First-principles data

Q: What does DFT-PBEsol give for a Ru cluster of 6 atoms on the Si(111) surface, each top Si site bearing a single CH₃ (prior to any reaction with the substrate) (remark: the same calculation in r2SCAN+rVV10 missed its lab check; may include a change of the surface itself; an atom lies within the surface; the lowest form lies wholly beneath the top layer; the flat form isn't level)?
A: The ΔE(upright or heaped − flat-lying) is 0.81 eV.